Calculated properties

Crystal & Symmetry & Functional & Cell volume per atom [Å3/atom] \\
\hline
In4Ga2As3Sb3 & C2 & r²SCAN & 29.5 \\